Calculated properties

Ga2B5As2Sb5 (R3m)
functional: r2SCAN
calculated density: 5.782 g/cm3
average distance from each atom to its closest neighbor: 2.273 Å
unit-cell parameter a: 3.776 Å
cell parameter along the c axis: 66.45 Å
average nearest-neighbor distance at the 4-coordinate B site: 2.275 Å

Hg2CdSTe2 (Cm)
functional: r2SCAN
calculated density: 6.932 g/cm3
average distance from each atom to its closest neighbor: 2.653 Å
unit-cell parameter a: 14.91 Å
lattice parameter b: 4.503 Å
cell parameter along the c axis: 6.302 Å
lattice angle β of the conventional cell: 115.0 degrees

Zr2Ti4CuAgN2 (I4/mmm)
functional: r2SCAN
calculated density: 6.345 g/cm3
average distance from each atom to its closest neighbor: 2.260 Å
unit-cell parameter a: 5.823 Å
cell parameter along the c axis: 8.852 Å
average nearest-neighbor distance around Ag (CN = 12): 2.985 Å
average nearest-neighbor distance around Cu (CN = 12): 2.985 Å

TiTaMo2 (F-43m)
functional: r2SCAN
calculated density: 10.74 g/cm3
average distance from each atom to its closest neighbor: 2.764 Å
unit-cell parameter a: 6.384 Å
average nearest-neighbor distance at the 8-coordinate Mo site: 2.764 Å

MgCdZn2 (I-4m2)
functional: PBEsol
calculated density: 6.389 g/cm3
average distance from each atom to its closest neighbor: 2.907 Å
unit-cell parameter a: 4.112 Å
cell parameter along the c axis: 8.223 Å
average nearest-neighbor distance at the 12-coordinate Cd site: 2.908 Å

Zn6Se2Te3S (P1)
functional: PBEsol
calculated density: 5.466 g/cm3
average distance from each atom to its closest neighbor: 2.437 Å
unit-cell parameter a: 7.100 Å
lattice parameter b: 7.101 Å
cell parameter along the c axis: 7.109 Å
average nearest-neighbor distance around Te (CN = 4): 2.606 Å

Sc2Nb2SnGe (Imma)
functional: r2SCAN
calculated density: 6.357 g/cm3
average distance from each atom to its closest neighbor: 2.839 Å
unit-cell parameter a: 5.664 Å
lattice parameter b: 5.676 Å
cell parameter along the c axis: 15.18 Å
average nearest-neighbor distance around Ge (CN = 9): 2.865 Å

NbTi2SiC4 (P3m1)
functional: r2SCAN
calculated density: 4.322 g/cm3
average distance from each atom to its closest neighbor: 1.983 Å
unit-cell parameter a: 3.284 Å
cell parameter along the c axis: 10.89 Å
average nearest-neighbor distance at the 4-coordinate Nb site: 2.063 Å

InAlGa3PAs4 (Cm)
functional: HSE06
calculated density: 4.831 g/cm3
average distance from each atom to its closest neighbor: 2.445 Å
unit-cell parameter a: 13.42 Å
lattice parameter b: 4.044 Å
cell parameter along the c axis: 9.921 Å
lattice angle β of the conventional cell: 119.5 degrees

Ti3W5 (Pmm2)
functional: r2SCAN
calculated density: 13.62 g/cm3
average distance from each atom to its closest neighbor: 2.595 Å
unit-cell parameter a: 5.040 Å
lattice parameter b: 5.090 Å
cell parameter along the c axis: 5.051 Å
average nearest-neighbor distance at the 14-coordinate Ti site: 2.942 Å

Hg3ZnS3Te (Pm)
functional: r2SCAN
calculated density: 6.977 g/cm3
average distance from each atom to its closest neighbor: 2.486 Å
unit-cell parameter a: 6.889 Å
lattice parameter b: 4.237 Å
cell parameter along the c axis: 7.265 Å
lattice angle β of the conventional cell: 90.68 degrees

BaSrSi4 (C222_1)
functional: r2SCAN
calculated density: 3.827 g/cm3
average distance from each atom to its closest neighbor: 2.708 Å
unit-cell parameter a: 9.357 Å
lattice parameter b: 9.429 Å
cell parameter along the c axis: 6.636 Å
average nearest-neighbor distance around Ba (CN = 8): 3.371 Å

La2CrCoO6 (R-3)
functional: r2SCAN
calculated density: 6.829 g/cm3
average distance from each atom to its closest neighbor: 2.061 Å
unit-cell parameter a: 5.561 Å
cell parameter along the c axis: 13.21 Å
average nearest-neighbor distance around Co (CN = 6): 1.990 Å
average nearest-neighbor distance around Cr (CN = 6): 1.966 Å

InMnVH6 (P312)
functional: PBEsol
calculated density: 4.224 g/cm3
average distance from each atom to its closest neighbor: 1.747 Å
unit-cell parameter a: 4.169 Å
average nearest-neighbor distance at the 2-coordinate H site: 1.731 Å

perovskite SrFeO3, +1.5% equibiaxial strain in (110)
functional: r2SCAN
calculated density: 5.551 g/cm3
average distance from each atom to its closest neighbor: 2.077 Å
shortest O–X distance (X in the first shell): 1.920 Å
largest O–ligand distance in the first coordination shell: 1.942 Å
strain component in the direction normal to (110): -0.867 %
experiment: unstrained SrFeO3 (perovskite, Pm-3m): density = 5.488 g/cm³ (from unit-cell volume)

Fe2Pt3Co (C2/m)
functional: r2SCAN
calculated density: 15.16 g/cm3
average distance from each atom to its closest neighbor: 2.641 Å
unit-cell parameter a: 8.361 Å
lattice parameter b: 3.861 Å
cell parameter along the c axis: 5.334 Å
lattice angle β of the conventional cell: 106.0 degrees